Computed values

PBEsol predicts that hexagonal gold cobalt arsenide AuCoAs (P-62m) (at a pressure of 5 GPa) has a density of states within about 0.2 eV of the Fermi energy of 0.944 states/eV per atom, a spin polarization ratio near the Fermi energy of -54.84 % and a maximum spin magnetic moment on a single atom of 0.820 μB.
LDA predicts that SrFe2PbO6 (P4/mmm) (at 8 GPa) (remark: doubtful) has a density of states within about 0.2 eV of the Fermi energy of 0.377 states/eV per atom.